Computed values

Within DFT-r2SCAN, Zn substituting for Ti at the (011) twin boundary in C54 TiSi2 (0.88 solute atoms per nm², with a the shortest axis and c the longest) (remark: not checked against measurements) is found to have an energy of segregation from the same kind of site in bulk TiSi2 to the most stable site (negative if bound) of -0.64 eV.